First-principles data

## zircon-type hafnium silicate, Ti_Hf center, charge -1, spin 1/2, about D2d symmetry, nucleus: Ti with 8 O at 2.12 to 2.27 Å, part of the defect and with the most spin
hybrid DFT (HSE06) results
remark: transition-metal guests' couplings missed their lab check; the orbital term is left out, and may be large
axial ⁴⁷Ti hyperfine coupling b (A∥ = a + 2b): 18.9 MHz

## m-hafnia, Ti_Hf–Nᵢ pair, charge 0, spin 1/2, about C1 symmetry, nucleus: Ti with 7 O at 1.94 to 2.54 Å and 1 N at 2.04 Å, part of the defect, 2.04 Å from the atom with the most spin
r2SCAN on HSE06 geometries results
remark: transition-metal guests' couplings missed their lab check; this charge is never the stable one; the orbital term is left out, and may be large; in a test radical the isotropic part was over 25% off the all-electron value
axial ⁴⁷Ti hyperfine coupling b (A∥ = a + 2b): -0.41 MHz